r2SCAN meta-GGA run on ditantalum nitride (Ta2N) (P-31m, no. 162), interstitial hydrogen (H_{i}) diffusion, rate-limiting transition state for 3D diffusion, H with 4 Ta and 3 N neighbors finished: minimum H-Ta distance = 1.80 Å, minimum H-N distance = 2.11 Å, distance between the H atom and the closest Ta site of the perfect lattice = 1.74 Å, site-to-site distance d for the H jump = 2.71 Å
r2SCAN meta-GGA run on tantalum nitride (TaN) (P-6m2, no. 187), V_Ta–H complex, H coordinated by 2 Ta and 4 N finished: minimum H-Ta distance = 1.81 Å, minimum H-N distance = 2.24 Å, H offset from the closest perfect-lattice Ta position (a vacancy) = 1.47 Å
r2SCAN meta-GGA run on Ta2C (P-3m1), interstitial H, another low site, H next to 6 Ta and 2 C, 2.17 Å from the nearest ideal Ta site finished: minimum H-Ta distance = 2.19 Å, minimum H-C distance = 2.50 Å